Computed values

| Compound | Space group | Method | Onset of direct absorption at 1 per μm [eV] | Theoretical onset above band gap [eV] | Onset of direct absorption at 10 per μm [eV] | Direct absorption at 589 nm [per μm] | Efficiency of an ideal solar cell 0.5 μm thick by direct absorption [%] |
|---|---|---|---|---|---|---|---|
| MnSb2H4F16 | #2 | r2SCAN+U+rVV10 shifted to the HSE06 gap | 5.34 | 0.62 | 7.85 | 0.00 | 0.0 |
| Cs2VCl4F2 | C2/m | r2SCAN+U+rVV10 shifted to the HSE06 gap | 3.59 | 0.50 | 3.89 | 0.00 | 1.5 |
| Bi2O3 | Fdd2 | r2SCAN shifted to the HSE06 gap | 3.46 | 0.53 | 3.60 | 0.00 | 1.2 |
| VMgAsO6 | #163 | r2SCAN shifted to the HSE06 gap | 3.01 | 0.20 | 3.20 | 0.00 | 4.2 |
| C14H17BrCl2N2S | #2 | r2SCAN+rVV10 shifted to the HSE06 gap | 4.60 | 0.02 | 4.74 | 0.00 | 0.0 |
| PdZnF4 | #82 | r2SCAN shifted to the HSE06 gap | 3.15 | 0.55 | 4.26 | 0.00 | 1.7 |
| SnZr3O8 | #121 | r2SCAN shifted to the HSE06 gap | 5.63 | 0.13 | 5.78 | 0.00 | 0.0 |
| MnCoMg6O8 | #123 | r2SCAN+U shifted to the HSE06 gap | 4.89 | 1.28 | 5.06 | 0.00 | 0.1 |
| V3OF11 | #4 | r2SCAN+U+rVV10 shifted to the HSE06 gap | 3.59 | 0.03 | 4.12 | 0.00 | 0.9 |
| PbNa2Rb3F9 | #164 | r2SCAN shifted to the HSE06 gap | 3.97 | 0.54 | 6.58 | 0.00 | 0.8 |
| VRb3Br6 | #14 | r2SCAN+U+rVV10 shifted to the HSE06 gap | 2.96 | 0.07 | 3.62 | 0.00 | 3.4 |
| C24H40N2O4 | #2 | r2SCAN+rVV10 shifted to the HSE06 gap | 4.94 | 0.06 | 5.31 | 0.00 | 0.0 |
| C10H11Br2CuNO5S | #2 | r2SCAN+rVV10 shifted to the HSE06 gap | 4.01 | 1.09 | 4.06 | 0.00 | 0.8 |
| C15H12AgN3O3S | P-1 | r2SCAN+rVV10 shifted to the HSE06 gap | 3.42 | 0.04 | 3.55 | 0.00 | 1.1 |
| InBeRbF6 | #11 | r2SCAN shifted to the HSE06 gap | 7.66 | 0.33 | 7.93 | 0.00 | 0.0 |
| MgNi3P4O14 | #14 | r2SCAN+U shifted to the HSE06 gap | 5.38 | 0.05 | 6.55 | 0.00 | 0.0 |